DFT results

| Crystal | Method | Dopant ionisation energy [meV] | Root-mean-square radius [nm] | Carrier freezeout temperature (T_fo) [K] |
|---|---|---|---|---|
| InP doped with cadmium to 1×10¹⁶ cm⁻³ and strained by +0.52% | VASP (r2SCAN) | 43.0 | 2.39 | 108 |
| Si:Al (N_Al = 1×10¹⁵ cm⁻³, strain = +0.38%) | VASP (r2SCAN) | 40.3 | 2.66 | 76.4 |